Simulation summary

Compound; Symmetry; Theory; Result
SiGe; P3m1; HSE06@PBE; computed direct gap Eg,dir 1.559 eV
CdSc2O4; Fd-3m; PBE; atomic volume 13.4 A^3/atom